Calculations on Pd15AgBi4 intermetallic in P4/mmm with DFT (r2SCAN) yield a Re ε_r at 633 nm wavelength of -9.1 and an imaginary permittivity ε″ at 633 nm of 37. With DFT (r2SCAN), we obtain for MnNi2Ir intermetallic in P4/mmm a Re ε_r at 633 nm wavelength of -1.6 and an imaginary permittivity ε″ at 633 nm of 31. With DFT (r2SCAN), we obtain for Mg5AgAu2In2 intermetallic in P4/mbm a Re ε_r at 633 nm wavelength of -27 and an imaginary permittivity ε″ at 633 nm of 12. With DFT (r2SCAN), we obtain for Sc3CoSn intermetallic in P63/mmc a Re ε_r at 633 nm wavelength of 6.3 and an imaginary permittivity ε″ at 633 nm of 23. With DFT (r2SCAN), we obtain for Mg8Ag2Al intermetallic in Imm2 a Re ε_r at 633 nm wavelength of -29 and an imaginary permittivity ε″ at 633 nm of 21. Calculations on Y6Si2AsTe3 in C2/m with r2SCAN+rVV10 yield a Re ε_r at 633 nm wavelength of 6.9 and an imaginary permittivity ε″ at 633 nm of 9.9. With DFT (r2SCAN), we obtain for ZrAu6Al2 intermetallic in P-3m1 a Re ε_r at 633 nm wavelength of -3.8 and an imaginary permittivity ε″ at 633 nm of 15. Calculations on PdCu2Zn2 in Immm with DFT (r2SCAN) yield a Re ε_r at 633 nm wavelength of -11 and an imaginary permittivity ε″ at 633 nm of 8.3. Calculations on HfTa2Nb3 intermetallic in P4/mmm with DFT (r2SCAN) yield a Re ε_r at 633 nm wavelength of -7.0 and an imaginary permittivity ε″ at 633 nm of 12. With DFT (r2SCAN), we obtain for Rh4Pt intermetallic in Immm a Re ε_r at 633 nm wavelength of -36 and an imaginary permittivity ε″ at 633 nm of 30. Calculations on Chevrel-phase Mo6YbS8 with DFT (r2SCAN) yield a Re ε_r at 633 nm wavelength of 22 and an imaginary permittivity ε″ at 633 nm of 9.1. With DFT (r2SCAN), we obtain for Ta2RuPt in P4/mmm a Re ε_r at 633 nm wavelength of 9.3 and an imaginary permittivity ε″ at 633 nm of 21. With DFT (r2SCAN), we obtain for WMo2Cr3 intermetallic in Cmmm a Re ε_r at 633 nm wavelength of 7.0 and an imaginary permittivity ε″ at 633 nm of 35. With DFT (r2SCAN), we obtain for TaNi3Pd2 intermetallic in Cmmm a Re ε_r at 633 nm wavelength of -4.2 and an imaginary permittivity ε″ at 633 nm of 30. With DFT (r2SCAN), we obtain for SrNiSn2 intermetallic in Pnma a Re ε_r at 633 nm wavelength of 1.3 and an imaginary permittivity ε″ at 633 nm of 12. Calculations on TiMo intermetallic in Pmmn with DFT (r2SCAN) yield a Re ε_r at 633 nm wavelength of -2.5 and an imaginary permittivity ε″ at 633 nm of 27. With DFT (r2SCAN), we obtain for Yb2In in Pnma a Re ε_r at 633 nm wavelength of -4.6 and an imaginary permittivity ε″ at 633 nm of 19. Calculations on calcium copper antimonide (CaCuSb) in P-6m2 with DFT (r2SCAN) yield a Re ε_r at 633 nm wavelength of 22 and an imaginary permittivity ε″ at 633 nm of 16. Calculations on magnesium zinc germanide (MgZnGe) in P4/nmm with DFT (r2SCAN) yield a Re ε_r at 633 nm wavelength of 29 and an imaginary permittivity ε″ at 633 nm of 10. Calculations on ruthenium iridium silicide (RuIrSi2) in Cm with DFT (r2SCAN) yield a Re ε_r at 633 nm wavelength of 11 and an imaginary permittivity ε″ at 633 nm of 13. Calculations on gadolinium palladium phosphide (GdPdP) in P63/mmc with DFT (r2SCAN) yield a Re ε_r at 633 nm wavelength of 5.2 and an imaginary permittivity ε″ at 633 nm of 20. Calculations on Nb2PTe2 in R-3m with r2SCAN+rVV10 yield a Re ε_r at 633 nm wavelength of 17 and an imaginary permittivity ε″ at 633 nm of 16. Calculations on NiPdZnGa intermetallic in P4mm with DFT (r2SCAN) yield a Re ε_r at 633 nm wavelength of -4.9 and an imaginary permittivity ε″ at 633 nm of 9.6. With r2SCAN+rVV10, we obtain for BaIrGeBi in P4/nmm a Re ε_r at 633 nm wavelength of -4.5 and an imaginary permittivity ε″ at 633 nm of 12. Calculations on AgGe2SbTe4 in Fmm2 with r2SCAN+rVV10 yield a Re ε_r at 633 nm wavelength of -7.7 and an imaginary permittivity ε″ at 633 nm of 51. With DFT (r2SCAN), we obtain for Ca3Ni2Ga4 intermetallic in C2/m a Re ε_r at 633 nm wavelength of -5.8 and an imaginary permittivity ε″ at 633 nm of 14. With DFT (r2SCAN), we obtain for scandium nickel germanide (ScNi2Ge) in Cmcm a Re ε_r at 633 nm wavelength of 2.4 and an imaginary permittivity ε″ at 633 nm of 18. With DFT (r2SCAN), we obtain for Ag3Ga4 intermetallic in C2/m a Re ε_r at 633 nm wavelength of -21 and an imaginary permittivity ε″ at 633 nm of 30. Calculations on calcium magnesium silicide (CaMg4Si2) in P42/mnm with DFT (r2SCAN) yield a Re ε_r at 633 nm wavelength of 8.2 and an imaginary permittivity ε″ at 633 nm of 28. Calculations on InNb2S4 in Imm2 with DFT (r2SCAN) yield a Re ε_r at 633 nm wavelength of 13 and an imaginary permittivity ε″ at 633 nm of 4.6. With DFT (r2SCAN), we obtain for ZrPd5Au2 in Pbam a Re ε_r at 633 nm wavelength of -2.4 and an imaginary permittivity ε″ at 633 nm of 24. With DFT (r2SCAN), we obtain for IrPd2Zn4 intermetallic in I4/mmm a Re ε_r at 633 nm wavelength of -0.69 and an imaginary permittivity ε″ at 633 nm of 15.